Computed values

At the r2SCAN+rVV10 level, Ga2Te2S [Cc] shows a single-crystal elastic constant C44 of 16.9 GPa, a single-crystal elastic constant C55 of 15.1 GPa, a single-crystal elastic constant C66 of 22.5 GPa, a single-crystal elastic constant C15 of -3.2 GPa, a single-crystal elastic constant C25 of 0.9 GPa and a single-crystal elastic constant C35 of -5.4 GPa.
According to DFT (r2SCAN), YScMn2Ge2C [Cm, No. 8] has a single-crystal elastic constant C46 of 4.1 GPa.
At the r2SCAN+rVV10 level, Ba2MgSb2 [Cmc21, No. 36] shows a single-crystal elastic constant C11 of 67.7 GPa, a single-crystal elastic constant C12 of 21.7 GPa, a single-crystal elastic constant C13 of 23.5 GPa, a single-crystal elastic constant C22 of 51.6 GPa, a single-crystal elastic constant C23 of 23.3 GPa and a single-crystal elastic constant C33 of 41.6 GPa.
According to DFT (r2SCAN), BaAgScSe2S [Cmcm] has a single-crystal elastic constant C44 of 27.1 GPa, a single-crystal elastic constant C55 of 29.2 GPa and a single-crystal elastic constant C66 of 34.0 GPa.